Calculated properties

crystal; symmetry; theory; p-type doping limit above the VBM [eV]; depth of the n-type pinning level below the bottom of the conduction band [eV]
Ge₁₅Si₂; F4̄3m, no. 216; the study of doping limits (r²SCAN, against HSE06's band edges); -0.20; -1.05
calcium tin telluride (CaSnTe₂); P3̄m1, no. 164; the study of doping limits (r²SCAN, against HSE06's band edges); -0.58; 1.16